Calculated properties

| compound | space group | case | method | volume [Å³/atom] |
|---|---|---|---|---|
| SbSc4Te4 | C2/m | uniaxially strained by -2% along [001] | PET-OMAD-S (machine-learned potential) | 26.5 |
| AuCoIn6NiPd | Pm | (001) biaxial strain, ε = +1.5% | PET-OMat-S (machine-learned potential) | 20.3 |